Simulation summary

Crystal & Symmetry & Method & Result \\
\hline
Ag3VS4 & P-43m & r2SCAN+rVV10 & minimum V–S interatomic distance 2.24 Å; minimum Ag–S interatomic distance 2.47 Å \\
Rh$_2$ZrGa & I4/mmm & r2SCAN meta-GGA & minimum Rh–Ga interatomic distance 2.74 Å; minimum Rh–Zr interatomic distance 2.74 Å \\